First-principles data

| Crystal | Symmetry | Case | Functional | Result |
|---|---|---|---|---|
| Si1 Zr2 | I4/mcm, no. 140 | - | HSE06 | density of states N(E) averaged over approximately E_F ± 0.2 eV 0.267 states/eV per atom |
| Ir1 Mn1 Ni1 Ti1 | P42/mmc, no. 131 | on the lattice of TiMnIrRu | HSE06 | density of states N(E) averaged over approximately E_F ± 0.2 eV 0.304 states/eV per atom; spin polarisation in the vicinity of the Fermi level 96.97 %; maximum local spin moment 4.228 μ_B |
| Cu2 In2 Pd3 | R-3m, no. 166 | -1% biaxial strain in the (0001) plane | HSEsol | density of states N(E) averaged over approximately E_F ± 0.2 eV 0.274 states/eV per atom; E(ε) − E(0) 2.933 meV per atom; average in-plane stress (σ_xx + σ_yy)/2 (tensile > 0) -3.106 GPa |
| Ce3LuTe2SeS | Pm | - | PBEsol | density of states N(E) averaged over approximately E_F ± 0.2 eV 2.826 states/eV per atom; spin polarisation in the vicinity of the Fermi level 71.08 %; maximum local spin moment 0.855 μ_B |